Computed values

| Crystal | Theory | Remark | Result |
|---|---|---|---|
| NbB(010)/InGaAs2(112) [zincblende (110)] | r2SCAN+rVV10 | this method failed a lab check: work of separation | ideal work of separation 2.93 J/m^2 |
| VH2(111)/TiB2(0001) | r2SCAN+rVV10 | - | ideal work of separation 4.39 J/m^2; closest atomic contact across the interface 2.22 angstrom; Φ(VH2) − Φ(TiB2) -0.403 eV |
| Ho2O2Se(01-11)/SrTiO3(100) | r2SCAN+rVV10 | - | ideal work of separation 1.62 J/m^2; closest atomic contact across the interface 1.99 angstrom; interface dipole potential step ΔV -0.162 eV |
| Rh(111) coating on zircon-type ZrSiO4(101) | r2SCAN+rVV10 | this method failed a lab check: a work of adhesion's change between two substrates | ideal work of separation 1.35 J/m^2; work of adhesion (limited to the metal's work of cohesion) 1.35 J/m^2; equilibrium wetting angle θeq 120 ° |
| MgS(100)/Xe(111) | r2SCAN+rVV10 | - | ideal work of separation 0.185 J/m^2; closest atomic contact across the interface 3.66 angstrom; interface dipole potential step ΔV 0.327 eV |
| SbI3(0001)/Bi2Se3(0001) | r2SCAN+rVV10 | - | ideal work of separation 0.256 J/m^2; closest atomic contact across the interface 3.85 angstrom; interface dipole potential step ΔV -0.146 eV |
| YP(100)/Ti2GaC(0001) | r2SCAN+rVV10 | - | ideal work of separation 2.62 J/m^2; closest atomic contact across the interface 2.56 angstrom; Φ(YP) − Φ(Ti2GaC) -0.814 eV |
| Bi2O3(010)/SnO2(101) | r2SCAN+rVV10 | - | ideal work of separation 1.08 J/m^2; closest atomic contact across the interface 1.97 angstrom; interface dipole potential step ΔV -1.28 eV |
| ZrN(100)/Pt2B(10-10) | r2SCAN+rVV10 | - | ideal work of separation 2.60 J/m^2; closest atomic contact across the interface 1.50 angstrom; Φ(ZrN) − Φ(Pt2B) -3.26 eV |
| Pnma MgB4(101) on Fmmm Rb2P3(011) | r2SCAN+rVV10 | - | ideal work of separation 1.03 J/m^2; closest atomic contact across the interface 1.99 angstrom; interface dipole potential step ΔV 1.07 eV |
| P21/c LaVO4(010) on F-43m GaAs(110) | r2SCAN+rVV10 | - | ideal work of separation 0.841 J/m^2; closest atomic contact across the interface 2.00 angstrom; interface dipole potential step ΔV -1.19 eV |
| MoSe2(0001)/CaCO3(0001) | r2SCAN+rVV10 | - | ideal work of separation 0.237 J/m^2; closest atomic contact across the interface 2.94 angstrom; interface dipole potential step ΔV -0.155 eV |